bare Mo(211) following bromine adsorption, 16.5 × 10¹⁴ cm⁻² Br added, 0.97 nm² surface cell by r2SCAN+rVV10 (remark: a rebuilt layer, which a real surface needn't reach; from a provisional projection; r2SCAN+rVV10's magnetism here may be an artefact) => mean ICOHP per Br–Mo bond, added Br with 2 Mo neighbours -2.46 eV, mean Br-Mo bond order (ICOBI) for added Br bonded to 2 Mo 0.45